First-principles data

[DFT (LDA)] monoclinic Ru₆Mn₃CrNb₂ (space group C2/m, #12): density of states within about 0.4 eV of the Fermi energy = 0.977 states/eV per atom, spin polarization P close to the Fermi level = 35.75 %, maximum spin magnetic moment on a single atom = 2.971 μB
[DFT-r2SCAN] TiWNi2Si2 (space group P21/m), Cu substituting for Ni (site 2 of 2), 1 in 8: density of states within about 0.4 eV of the Fermi energy = 0.558 states/eV per atom